Computed values

PET-OMat-S (machine-learned potential) predicts that InAlN2 (Pmc2_1, no. 26) has an average volume per atom of 13.1 A^3/atom.